Calculated properties

- zero-bias junction of FE Hf0.5Zr0.5O2(001) (Pca2_1) with N-terminated TiN(111) on both sides, t_FE = 10 cation layers, ordered cations, B1-TiN strained to the FE lattice, abrupt monodomain model, P vs. cubic fluorite: PBEsol on r²SCAN+rVV10 geometries (remark: the same calculation in HSE06 missed its lab check; an electrode reconstructed) electron barrier height for polarization directed away from the interface 2.29 eV, n-type Schottky barrier with polarisation pointing towards the interface 3.85 eV, p-type Schottky barrier with polarisation pointing away from the interface 1.77 eV, hole Schottky barrier height with polarization pointing toward the interface 0.21 eV
- Mo3Al (Pm-3n), Cr3Si-type crystal, [010] shear loading on (001), cell otherwise free to relax: r2SCAN meta-GGA energy increase ΔE relative to the unsheared crystal at 1.4% shear strain 1.0 meV per atom, energy increase ΔE relative to the unsheared crystal at 3.5% shear strain 6.4 meV per atom, energy increase ΔE relative to the unsheared crystal at 7% shear strain 25.6 meV per atom, energy increase ΔE relative to the unsheared crystal at 10.5% shear strain 57.0 meV per atom, energy increase ΔE relative to the unsheared crystal at 14% shear strain 99.8 meV per atom, energy increase ΔE relative to the unsheared crystal at 17.5% shear strain 152.7 meV per atom
- SiO2 (amorphous, surface OH: 4.1 nm⁻²), band of the Si-O stretch of OH bonded to Si (mixed with the bend of OH bonded to Si; motion of the slab's own bonds; the higher in wavenumber of 2 such; one mode per cell) at the reacting site after the step O-H* + O-MoCl4* → (O)2MoCl3* + HCl (earlier: MoCl5 binds at O-H and loses Cl as HCl), lateral cell size 1.5 nm²: DFT (PBEsol) (remark: such values missed their lab check in r2SCAN+rVV10; one small patch, and a learned potential made the glass; another conformer than in r2SCAN+rVV10; the product may have lower forms) harmonic normal-mode frequency 1052 cm⁻¹
- Al2Sc (Fd-3m), isolated 1.07 nm thick (100) slab, 11-atomic-layer slab with two Al-terminated surfaces: r2SCAN meta-GGA electronic density of states at the Fermi energy, N(E_F) 0.671 states/(eV atom)
- reaction TiCl4* → TiCl3* + Cl* on Al-terminated Al3Ti(110) precovered with 3.6 CH3CH(CH2)CH3 per nm², simulation cell of 1.4 nm² in the surface plane: r²SCAN+rVV10//rev-vdW-DF2 (remark: the same calculation in rev-vdW-DF2 missed its lab check on clean surfaces' barriers; the layer rearranges into a higher form than its reference, and a lower one may exist; getting through the layer probably has a higher barrier) activation barrier relative to the adsorbed reactant 0.70 eV, E_a,app (from the gas-phase reactant) 0.11 eV
- hexagonal La2O3 (P-3m1), N on O's site, net spin 0 μB at charge +5 and 1 μB at charge +4: DD-r²SCAN + one-dimensional multiphonon theory with HSE06 coupling (remark: an unsure charge correction; the host also self-traps holes; the repulsion is overstated; such values missed their lab check badly, and real capture can be far faster) σ_p (direct multiphonon, 300 K, q = +4) 1.1e-22 cm²
- amorphous indium-zinc oxide (1:5 In:Zn), In atom (bonded to 5 O; 2.59 Å from the defect) at interstitial H (charge -1; as a hydroxyl; nearest metals Zn at 2.3 Å, Zn at 2.3 Å, Zn at 2.5 Å, Zn at 2.5 Å and In at 2.6 Å): r2SCAN meta-GGA (remark: not checked against measurements; a learned potential made the glass; it may ionize in a larger cell; metals trap two of the electrons, and in HSE06 such forms are almost never as stable as charge +1; without the cell's charged background, about 0.2 eV higher per unit of positive charge; with the core hole its sign may differ) In 1s XPS binding energy shift (initial-state approximation) referenced to the mean of all In sites in the defect-free film 0.17 eV, initial-state contribution to the In 1s binding energy shift, referenced to the same atom with no defect present 0.18 eV
- SiF2I2 adsorbed on Co/Si-terminated CoSi2(110): RPBE//rev-vdW-DF2 (remark: the same calculation in rev-vdW-DF2 missed its lab check) adsorption energy, with more negative values meaning stronger binding 0.13 eV, formation energy with HF(g), SiH4(g), HI(g) and H2(g) as reference species -3.24 eV
- gaseous As(O)H2, name: dihydridooxoarsenic: ωB97M-V//ωB97X-D3(BJ) (remark: spin-contaminated) As 4p character of the vertically ionized orbital 55 %, O 2p character of the vertically ionized orbital 17 %, As 4s character of the vertically ionized orbital 13 %, H 1s character of the vertically ionized orbital 12 %
- V_Si near the interface of HfO2/SiO2 on Si(110), 4.4 Å into the Si from interface 4, the lower (110) face of Si against SiO2, at a site bonded to 4 Si: HSE06 hybrid DFT (remark: one site in one model; one charge is only metastable; this method missed its lab check) unrelaxed charge transition level (+2 → +1, initial-state geometry) with respect to the valence band top of Si -0.16 eV, E_relax after vertical transition (+2 → +1) 0.21 eV, 1D configuration coordinate offset ΔQ, charge states +2/+1 2.2 amu^½ Å
- complex of one oxygen vacancy and 2 hydrogen atoms near the interface of Si4O5N2 on Si(001), a-Si4O5N2 side of interface 1, d = 0.6 Å: r2SCAN meta-GGA (remark: one site in one model; not checked against measurements) binding energy (positive if bound) relative to 2 separate atoms of interstitial H 4.3 Å into the amorphous Si4O5N2 (Fermi level at the VBM of Si) 3.62 eV, binding energy (positive if bound) relative to 2 separate atoms of interstitial H 4.3 Å into the amorphous Si4O5N2 (Fermi level at mid-gap of Si) 4.20 eV, binding energy (positive if bound) relative to 2 separate atoms of interstitial H 4.3 Å into the amorphous Si4O5N2 (Fermi level at the CBM of Si) 3.44 eV
- α-AlF3(01-12) at its sixfold site, ligand transfer F* + SiHCl(CH3)2 → Cl* + SiHF(CH3)2, which hands Cl to a top Al atom (originally bonded to 6 F), 1.92 nm² cell: ωB97M-V//r²SCAN+rVV10 (remark: r2SCAN+rVV10 missed its lab check on barriers; a lower path may exist; a more strongly bound state lies off this path; the barrier may be largely the molecule's release from another site; the saddle may be that of another motion) overall activation barrier including product desorption (maximum energy increase from any state to a subsequent one) 1.55 eV
- amorphous InGaZn4O7 capped with amorphous HfO2, Ga atom (bonded to 4 O at 1.83 to 1.88 Å; 3.4 Å from the defect's centre; 4.5 Å into the amorphous InGaZn4O7 from the interface) at N on O's site with added H (charge +6; 4.0 Å into the amorphous InGaZn4O7 from the interface) in a stack: HSE06 ΔSCF (remark: atoms' shifts narrowly missed their lab check; one small model of the interface; includes a wider rearrangement of the stack; an unsure alignment; atoms move off their sites) core-level shift (CLS) of Ga 2p from its mean binding energy inside the pristine (defect-free) amorphous InGaZn4O7 0.20 eV
- bare Mo(110), one impact of a neutral 25 eV Ne atom, incident along the normal, aimed at a point 0.1 Å from the highest Mo atom, on a line that passes 0.10 Å from Mo at the top and 1.47 Å from Mo 2.1 Å below the top, slab at 0 K, at the moment of the greatest force on the projectile: r2SCAN meta-GGA (remark: not checked against measurements; one trajectory, not a mean) potential energy referenced to the undisturbed surface and a distant projectile 21.02 eV
- iridium oxide (P42/mnm), solute Ta atoms, element-rich limits at μ_i = μ_i(pure element) or where a vacancy formation energy reaches zero, other compounds neglected: optB86b-vdW on r²SCAN geometries (remark: the same calculation in r2SCAN missed its lab check; this route is in doubt) equilibrium activation energy for diffusion by the Ir vacancy mechanism, relative to its most stable site (Ir-rich limit) 7.28 eV, equilibrium E_a for Ir-vacancy-assisted diffusion from the ground-state site, O-rich 4.45 eV
- the reaction AlBrCl2* → AlCl2* + Br* on Al-terminated D023-ZrAl3(110): harmonic transition-state theory on r²SCAN+rVV10//rev-vdW-DF2 (remark: the same calculation in rev-vdW-DF2 missed its lab check on barriers) log10(k_f/s⁻¹) at 200 °C 11.8, log10(k_f/s⁻¹) at 300 °C 12.0, log10(k_f/s⁻¹) at 400 °C 12.1, log10 of the backward rate constant in site⁻¹ s⁻¹ at 300 °C and unit coverages 11.0, log₁₀ of the surface reaction probability per collision from the gas phase at 300 °C 0.0